AgMoRbS4 in I-4 by r2SCAN+rVV10 => compression modulus 21 GPa
F6K4Mg2O6OsTa in I4/mmm by r2SCAN+U+rVV10 => compression modulus 129 GPa
Bi3CsTi3 in Immm by r2SCAN meta-GGA => compression modulus 17 GPa
Cu2Ge7Ni6Si in Pm by r2SCAN+rVV10 => compression modulus 132 GPa
FeMgO4Sn in P4122 by r2SCAN+U => compression modulus 149 GPa
titanium dioxide in P42/n by r2SCAN meta-GGA => compression modulus 43 GPa [experiment: TiO2 (rutile, P42/mnm): bulk modulus = 215 GPa]
Al7Co2Fe5 in C2/m by r2SCAN meta-GGA => compression modulus 132 GPa
AsO6V2 in Pc by r2SCAN+U => compression modulus 242 GPa
CuFe3HfNb in R3m by r2SCAN meta-GGA => compression modulus 161 GPa
HfMnN2 in P3m1 by r2SCAN+U => compression modulus 183 GPa
CaCd4O5 in I4/m by r2SCAN meta-GGA => compression modulus 141 GPa
praseodymium trihydride in C2/m by r2SCAN meta-GGA => compression modulus 80 GPa